Simulation summary

TiNiCuAl in P-3m1 was studied in SevenNet-0 (machine-learned potential), where its formation energy from the elements equals -0.45 eV atom⁻¹.
I4MgNa2 in Cmmm, no. 65 was studied in DFT (PBEsol), where its V/N equals 35.7 Å3/atom.
Within optPBE-vdW, Pd2NiSn4 in C2/m is found to have a D(E) averaged from about 0.2 eV below to about 0.2 eV above E_F of 0.418 states/eV per atom.
As2GaIn3N2 in Cm, no. 8 was studied in SevenNet-l3i5 (machine-learned potential), where its lowest optical phonon frequency at Γ (imaginary shown as negative) equals 46.71 1/cm.
Within HSE06 hybrid DFT, Cu2MgSSe3Si in Cm, no. 8 (+1.6% biaxial strain parallel to (001), zero out-of-plane strain) is found to have a calculated smallest valence-to-conduction band gap at the same k-point of 2.080 eV, a directionally averaged hole effective mass (harmonic mean) of 0.510 m_0, a strain energy per atom of 4.882 meV/atom and an average in-plane stress (σ_xx + σ_yy)/2 (tensile > 0) of 2.200 GPa.
Ni3OsPt4 in I4/mmm, no. 139 was studied in MACE-MPA-0 (machine-learned potential), where its bulk modulus B equals 248 GPa.
YZn2Al in P63/mmc was studied in HSE06 hybrid DFT, where its formation energy from the elements equals -0.39 eV atom⁻¹.
Within PET-OMat-S (machine-learned potential), NaInTe in Cmcm is found to have a V/N of 33.1 Å3/atom.